Simulation summary

According to r²SCAN, cubic antiperovskite Ca3SbN has a crystal density of 3.74 g cm⁻³, an energy relative to competing phases of -131 meV atom⁻¹ and an E_coh of 4.02 eV atom⁻¹.

According to r2SCAN+rVV10, Cd24Be7CrSe32 (P-43m) has a crystal density of 5.46 g cm⁻³, an energy relative to competing phases of 47 meV atom⁻¹ and an E_coh of 3.05 eV atom⁻¹.